Computed values

crystal & system & functional & remark & ¹⁷O C_Q [MHz] \\
\hline
amorphous InGaZnO4 of low density (5.24 g/cm³) & O atom (bonded to 2 In and 1 Zn at 1.86 to 2.09 Å), defect-free, quenched sample 4 & LAK on r2SCAN geometries & such values missed their lab check; a learned potential made the glass & -4.59 \\